hybrid DFT (HSE06) gives KSi2BS6 (P1) a theoretical band-gap energy of 3.55 eV.
DFT (r2SCAN) gives Cs10Cu9Br6Cl14 (Cmm2) a formation energy per atom of -1.40 eV/atom.